| Crystal | Symmetry | Method | Result |
|---|---|---|---|
| BaIn2 | P63/mmc | r2SCAN | E_f -0.64 eV per atom |
| Rb2HgO2 | P42/mcm | r2SCAN+rVV10 | ρ 4.68 g cm⁻³; energy above the lowest-energy combination of other phases 109 meV/atom; cohesive energy per atom 2.70 eV per atom |
| Li2VCoAs2 | P-4m2, no. 115 | PBE | ρ 4.95 g cm⁻³; energy above the lowest-energy combination of other phases 22 meV/atom; cohesive energy per atom 3.80 eV per atom; total density of states (TDOS) at EF 0.34 per eV per atom |
| LaCuMgS3 | Cmcm, no. 63 | r2SCAN+rVV10 | mean atomic volume 19.1 Å3/atom |
| Sc3Ir3Si2B | P-62m | r2SCAN | ρ 9.79 g cm⁻³; energy above the lowest-energy combination of other phases 116 meV/atom; cohesive energy per atom 6.47 eV per atom; total density of states (TDOS) at EF 0.30 per eV per atom |
| SbAsO3 | P21/c, no. 14 | HSE06 | calculated minimum direct band gap 4.69 eV |
| YCuPb | P63mc | PBE | net magnetization 0.00 μ_B/atom |
| pyrite-type rhodium disulfide | - | PBE | calculated bandgap energy 0.00 eV |
| Na2Tl4SCl4 | P4/mnc, no. 128 | r2SCAN+rVV10 | net magnetization 0.00 μ_B/atom |
| Cs2CaMgBi2 | Ibam, no. 72 | r2SCAN+rVV10 | mean atomic volume 41.0 Å3/atom |
| RbCrO2 | P63/mmc | r2SCAN+rVV10 | net magnetization 0.00 μ_B/atom |
| CeBi2O4Se | P4/mmm, no. 123 | r2SCAN+rVV10 | ρ 8.82 g cm⁻³; energy above the lowest-energy combination of other phases 18 meV/atom; cohesive energy per atom 5.04 eV per atom |